We ran DD-PBE0 on HSE06 geometries on Ga at the Mg position in magnesia [Fm-3m] (charge 0, spin 1/2, about Oh symmetry, nucleus: Mg with 6 O at 2.10 Å, 5.95 Å from the atom with the most spin, mean of 12 alike) (remark: this charge is never the stable one; the isotropic part lacks core polarization) and found that its A_iso(²⁵Mg) is -0.76 MHz and its ²⁵Mg axial hyperfine parameter b (A∥ = a + 2b) is -0.02 MHz.